Simulation summary

SrRuTeO$_{6}$ (P312, no. 149), neutral Te interstitial ($\mathrm{Te_{i}}$), 27-atom supercell, elemental reference states by HSE06 -> ΔE$_{f}$ 4.26 eV
TiFe$_{2}$Co$_{5}$ (I4/mmm, no. 139), neutral antisite Co on the Fe sublattice (CoFe), 32-atom supercell, elemental reference states by r2SCAN (remark: doubtful) -> ΔE$_{f}$ 0.45 eV
P1 Si1 Te2 Y4 (P2/m, No. 10), neutral C interstitial, 32-atom cell, chemical potentials of the pure elements by PET-OMat-S (machine-learned potential) -> ΔE$_{f}$ 1.71 eV
Sr$_{2}$Pd$_{3}$InSn$_{4}$ (P$\bar{4}$m2, no. 115), neutral antisite Pd on the Sn sublattice (PdSn) (site 3 of 3), 30-atom supercell, elemental reference states by r²SCAN+SOC (remark: doubtful: it includes the strain energy of another functional's geometry) -> ΔE$_{f}$ 0.54 eV
KMgH$_{9}$C$_{2}$O$_{10}$ (P$\bar{1}$, no. 2), neutral missing H atom (VH) (site 1 of 5), 46-atom supercell, elemental reference states by PET-OMat-S (machine-learned potential) -> ΔE$_{f}$ 2.22 eV
HfVBr6 (P-31m), neutral Hf interstitial, 24-atom cell, from the pure elements by vdW-DF-C09 -> ΔE$_{f}$ 1.45 eV
Ge$_{3}$Si$_{13}$ (Pmm2, no. 25), neutral antisite Si on the Ge sublattice (SiGe) (site 3 of 3), Ge-rich environment, 32 atoms per supercell by r2SCAN (remark: doubtful: it includes the strain energy of another functional's geometry) -> ΔE$_{f}$ -0.05 eV
Sr$_{2}$IrPt$_{3}$Al$_{4}$ (P$\bar{4}$m2, no. 115), neutral missing Pt atom (VPt) (4-fold site), 30-atom supercell, elemental reference states by r²SCAN+SOC (remark: doubtful: it includes the strain energy of another functional's geometry) -> ΔE$_{f}$ 2.50 eV
Ta$_{3}$NbC$_{2}$N$_{2}$ (P$\bar{6}$m2, no. 187), neutral missing Nb atom (VNb), 32-atom supercell, elemental reference states by r²SCAN+SOC (remark: doubtful: it includes the strain energy of another functional's geometry) -> ΔE$_{f}$ 4.42 eV
CdI$_{2}$, neutral missing Cd atom (VCd) in a sheet, I-rich environment, 36 atoms per supercell by MACE-MPA-0+D3(BJ) (machine-learned potential) -> ΔE$_{f}$ -0.72 eV
Ga$_{2}$Al$_{3}$N$_{5}$ (C2/m, no. 12), neutral O interstitial ($\mathrm{O_{i}}$), 40-atom supercell, elemental reference states by MACE-MPA-0 (machine-learned potential) -> ΔE$_{f}$ 1.78 eV
Mg$_{2}$TiIn$_{3}$S$_{8}$ (R$\bar{3}$m, no. 166), neutral antisite Ti on the Mg sublattice (TiMg), 28-atom supercell, elemental reference states by PET-OMat-S+D3(BJ) (machine-learned potential) -> ΔE$_{f}$ 0.92 eV
CaCr$_{2}$HfO$_{6}$ (R3, no. 146), neutral missing Ca atom (VCa), 40-atom supercell, elemental reference states by PBEsol (remark: doubtful) -> ΔE$_{f}$ 6.13 eV
Ti$_{3}$Ag$_{3}$S$_{8}$ (R$\bar{3}$m, no. 166), neutral missing S atom (VS) (next to 2 Ag and 2 Ti), 28-atom supercell, elemental reference states by r2SCAN -> ΔE$_{f}$ 1.38 eV
Ba$_{4}$Pd$_{3}$ (I$\bar{4}$3d, no. 220), neutral Ba interstitial ($\mathrm{Ba_{i}}$), Ba-rich environment, 28 atoms per supercell by r²SCAN+SOC (remark: doubtful: it includes the strain energy of another functional's geometry) -> ΔE$_{f}$ 1.89 eV
CdHg$_{5}$Se$_{2}$Te$_{4}$ (Cm, no. 8), neutral missing Se atom (VSe) (next to 4 Hg), 36-atom supercell, elemental reference states by rMS-RPBEl (remark: doubtful: it includes the strain energy of another functional's geometry) -> ΔE$_{f}$ 0.88 eV
Ca$_{2}$BiSbO$_{6}$ (R3, no. 146), neutral antisite Ca on the Sb sublattice (CaSb), 40-atom supercell, elemental reference states by HSE06 (remark: doubtful: it includes the strain energy of another functional's geometry) -> ΔE$_{f}$ 0.67 eV
SrScPO (Pmc2$_{1}$, no. 26), neutral O interstitial ($\mathrm{O_{i}}$), 32-atom supercell, elemental reference states by PBEsol -> ΔE$_{f}$ -2.68 eV
GaAl6P2As5 (R3m), neutral As vacancy (site 1 of 5), 42-atom cell, from the pure elements by BEEF-vdW (remark: doubtful: it includes the strain energy of another functional's geometry) -> ΔE$_{f}$ 2.99 eV
Cd2HgSe3 (R3), neutral Cd-on-Hg antisite (site 2 of 2), 24-atom cell, from the pure elements by SCAN+rVV10 (remark: doubtful: it includes the strain energy of another functional's geometry) -> ΔE$_{f}$ -1.01 eV
Mo2P3As (Cm), neutral As-on-P antisite (next to 1 As and 4 Mo), 36-atom cell, from the pure elements by HSE06 (remark: doubtful: it includes the strain energy of another functional's geometry) -> ΔE$_{f}$ 0.69 eV
Ag2HgI4 (I-4), neutral Hg vacancy, 35-atom cell, from the pure elements by HSE06 (remark: doubtful: it includes the strain energy of another functional's geometry) -> ΔE$_{f}$ 3.04 eV
Ta$_{2}$W$_{2}$MoRu$_{5}$ (P2/m, no. 10), neutral missing Ru atom (VRu) (next to 2 Mo, 5 Ru, 2 Ta and 4 W), 30-atom supercell, elemental reference states by MACE-MPA-0 (machine-learned potential) -> ΔE$_{f}$ 2.03 eV
Z-phase NbCrN, neutral B interstitial ($\mathrm{B_{i}}$), 24-atom supercell, elemental reference states by PBEsol -> ΔE$_{f}$ 1.69 eV
TaNbIn (I4mm, no. 107), neutral missing Ta atom (VTa), 27-atom supercell, elemental reference states by PET-OMAD-S (machine-learned potential) -> ΔE$_{f}$ 1.60 eV
TiPd$_{9}$Al$_{2}$ (P4/mmm, no. 123), neutral antisite Pd on the Al sublattice (PdAl), 48-atom supercell, elemental reference states by HSE06 (remark: doubtful: it includes the strain energy of another functional's geometry) -> ΔE$_{f}$ 2.97 eV
Mo$_{3}$VSe$_{4}$Te$_{4}$ (P1, no. 1), neutral missing Te atom ($\mathrm{Va_{Te}}$) (site 3 of 4), 24-atom supercell, elemental reference states by LDA (remark: doubtful: it includes the strain energy of another functional's geometry) -> ΔE$_{f}$ 2.84 eV
CuIn2 (I41/acd), neutral Cu-on-In antisite (10-fold site), 24-atom cell, In-rich by PET-OMat-S (machine-learned potential) -> ΔE$_{f}$ 0.84 eV
CaSn$_{2}$S$_{5}$ (Pmmn, no. 59), neutral Sn interstitial ($\mathrm{Sn_{i}}$), 32-atom supercell, elemental reference states by r²SCAN+D3(BJ) -> ΔE$_{f}$ 0.11 eV
PtNi$_{4}$ (I4/m, no. 87), neutral H interstitial ($\mathrm{H_{i}}$), Ni-rich environment, 30 atoms per supercell by PBEsol -> ΔE$_{f}$ 0.02 eV
Hg$_{3}$Zn$_{5}$SSe$_{7}$ (Pm, no. 6), neutral missing Zn atom (VZn) (site 4 of 5), 32-atom supercell, elemental reference states by HSE06 (remark: doubtful: it includes the strain energy of another functional's geometry) -> ΔE$_{f}$ 4.10 eV
Cd$_{3}$Zn$_{5}$S$_{4}$Se$_{4}$ (P3m1, no. 156), neutral antisite Se on the S sublattice (SeS) (site 1 of 4), 48-atom supercell, elemental reference states by HSE06 (remark: doubtful: it includes the strain energy of another functional's geometry) -> ΔE$_{f}$ 0.05 eV